{"formula": "FeCoNi₄", "sg": "Pmm2, orthorhombic", "case": "(110) face, 8.0 Å thin film", "xc": "DFT-PBEsol", "surface energy [J/m2]": 2.4}
{"formula": "Mg₃VRh₄", "sg": "P4/mmm, tetragonal", "case": "(110) face, 10.8 Å thin film", "xc": "DFT-r2SCAN", "work function [eV]": 4.3}
{"formula": "TiMoNi₂Al₄", "sg": "Pmm2, orthorhombic", "case": "W at the Mo position, substituted fraction x = 1/4", "xc": "DFT-r2SCAN", "lattice constant a [Å]": 2.809, "lattice constant b [Å]": 4.343, "lattice constant c [Å]": 9.053, "mean distance from the doped site to its 12 nearest neighbours [Å]": 2.761, "change in volume per atom [%]": 0.030}
{"formula": "Pt2Al", "sg": "Pnma", "case": "(100) surface, 5.4 Å film", "xc": "DFT-HSE06", "remark": "doubtful: the cells may differ in a second way, such as a distortion that only some of them made, so their differences needn't come from the stated change", "work function [eV]": 4.5}
{"formula": "Nb₂Ru₃In", "sg": "P4/mmm, tetragonal", "case": "(110) face, 6.7 Å thin film", "xc": "DFT-HSE06", "remark": "doubtful: it includes the strain energy of another functional's geometry", "surface energy [J/m2]": 2.0}
{"formula": "ScCoC₂", "case": "(100) slab, thickness t ≈ 12 Å", "xc": "HISS", "density of states within about 0.2 eV of the Fermi level [states/eV per atom]": 0.097}
{"formula": "CuIn₃", "sg": "P2₁/m, monoclinic", "case": "(110) face, 10.6 Å thin film", "xc": "DFT-PBEsol", "remark": "doubtful", "density of states within about 0.2 eV of the Fermi level [states/eV per atom]": 0.394}
{"formula": "LuPd2Si2", "sg": "I4/mmm", "case": "Cu substituting for Pd, 1 in 10", "xc": "DFT-PBEsol", "density of states within about 0.4 eV of the Fermi level [states/eV per atom]": 0.455}
{"formula": "Sc₄Cu₂ZnAl", "sg": "R-3m, rhombohedral", "xc": "DFT-r2SCAN", "lattice constant a [Å]": 4.674, "lattice constant c [Å]": 22.90, "density [g/cm³]": 4.590, "mean distance to the nearest neighbour [Å]": 2.825, "shortest distance between two atoms [Å]": 2.802}
{"formula": "SbP", "sg": "R3m", "case": "sheet, 3 layers", "xc": "r²SCAN+D3(BJ)", "remark": "doubtful", "work function [eV]": 3.7}
{"formula": "InBP₂", "sg": "R3m, rhombohedral", "xc": "DFT-HSE06", "theoretical band gap [eV]": 0.5}
{"formula": "Pd₃In", "sg": "P6₃/mmc, hexagonal", "case": "(0001) face, 20.4 Å thin film", "xc": "WC", "density of states within about 0.2 eV of the Fermi level [states/eV per atom]": 0.858}
{"formula": "Sc4PtPd2Zn", "sg": "R-3m", "case": "Hf substituting for Sc (14-fold site), 1 in 16", "xc": "DFT-PBEsol", "substitution energy [eV]": 0.5}
{"formula": "Ga₃NPAs", "sg": "Imm2, orthorhombic", "case": "(010) face, 5.5 Å thin film", "xc": "AM05", "remark": "doubtful: it includes the strain energy of another functional's geometry", "surface energy [J/m2]": 0.8}
{"formula": "Ti₂VO₅", "sg": "C2/c, monoclinic", "case": "Pb at the Ti position, substituted fraction x = 1/8", "xc": "vdW-DF-cx", "net spin moment of the cell [μB]": 10, "largest spin moment on one atom [μB]": 2.096}
{"formula": "Zn₂Ge₂P₃As", "sg": "C2, monoclinic", "xc": "DFT-PBEsol", "hole mass (harmonic mean over directions) [m_e]": 0.170, "shear modulus (Hill average) [GPa]": 48.01, "Young's modulus (Hill average) [GPa]": 120.1, "highest zone-centre vibration of the computed cell [cm⁻¹]": 380.7, "Poisson's ratio (Hill average)": 0.251, "longitudinal speed of sound in a polycrystal [km/s]": 5.651}